compound  case  theory  remark  result
one fluorine atom introduced into the amorphous Ta2N structure  ensemble average over cells  r2SCAN  not checked against measurements; a cell of the glass isn't fully settled; a most stable site has a host atom moved to another place, and a lower one may have been missed; a site's energy may be too low, if the glass itself settled; a learned potential made the glass  zero-point correction to the solution energy at the most stable site from F2 gas 0.02 eV
an extra O atom in amorphous Ni50Zr50  mean over cells  r2SCAN  not checked against measurements; a site's energy may be too low, if the glass itself settled; a most stable site has a host atom moved to another place, and a lower one may have been missed; a learned potential made the glass  zero-point correction to the solution energy at the most stable site (from triplet O2 gas) 0.02 eV; zero-point correction to the activation energy of diffusion -0.02 eV